{"formula": "WSeTe", "sg": "P-3m1", "xc": "PBE+D3(BJ)", "average electron effective mass [m0]": 0.46}
{"formula": "ZrPb2GeN4", "sg": "#8", "case": "ε_biax = -1% in the (100) plane", "xc": "LDA", "average electron effective mass [m0]": 0.45}
{"formula": "cubic K2TeBr6", "sg": "Fm-3m", "xc": "r2SCAN+rVV10", "average electron effective mass [m0]": 0.42}
{"formula": "3R-molybdenum(IV) sulfide", "case": "+1% (0001) biaxial strain, out-of-plane dimension fixed", "xc": "PBE+D3(BJ)", "remark": "doubtful", "average electron effective mass [m0]": 0.67, "lab value": "MoS2 (P63/mmc): electron mass 0.85 m_e (approximate, electron-doped surface layer, density of order 1e13 cm-2, ARPES)"}
{"formula": "ordered GaTe0.25Se0.75", "sg": "#156", "case": "+1% (0001) biaxial strain, out-of-plane dimension fixed", "xc": "r2SCAN+rVV10", "average electron effective mass [m0]": 0.11}
{"formula": "CdZnGa4O8 (cadmium zinc gallium oxide)", "sg": "#216", "xc": "RPBE", "average electron effective mass [m0]": 0.20}
{"formula": "YInAl2O6 (yttrium indium aluminum oxide)", "sg": "#164", "xc": "LDA", "average electron effective mass [m0]": 0.41}
{"formula": "Pb2SnTiO6", "sg": "Pmm2", "xc": "r2SCAN", "average electron effective mass [m0]": 0.65}
{"formula": "ordered Ge1.5Si1.5N4", "sg": "#174", "case": "ε_biax = +1% in the (0001) plane", "xc": "PBEsol", "average electron effective mass [m0]": 0.35}
{"formula": "Sc2InAl2N5 (scandium indium aluminum nitride)", "sg": "#166", "case": "ε_biax = +1.5% in the (0001) plane", "xc": "PBEsol", "average electron effective mass [m0]": 0.42}
{"formula": "SnSi5Ge6", "sg": "#6", "case": "+1.6% [100] uniaxial strain", "xc": "GLLB-SC", "remark": "doubtful: the k-points may have missed a band edge, or a crossing of bands", "average electron effective mass [m0]": 0.36}
{"formula": "Ge3HfSn2O9", "sg": "#99", "xc": "PBE", "average electron effective mass [m0]": 0.51}
{"formula": "Sr2HfSnO6 (strontium hafnium tin oxide)", "sg": "#225", "xc": "PBE", "average electron effective mass [m0]": 0.34}
{"formula": "InGaAsP", "sg": "Cm", "case": "-3% biaxial strain in the (010) plane", "xc": "PBEsol", "remark": "doubtful: the gap is so narrow that the bands may be inverted", "average electron effective mass [m0]": 0.06}
{"formula": "ordered Ge2.5Si0.5N4", "sg": "#166", "case": "ε_biax = +0.75% in the (11-20) plane", "xc": "PBE", "remark": "doubtful", "average electron effective mass [m0]": 0.21}
{"formula": "Bi4PO4Br", "sg": "#12", "xc": "PBEsol", "remark": "doubtful: the gap is so narrow that the bands may be inverted", "average electron effective mass [m0]": 0.14}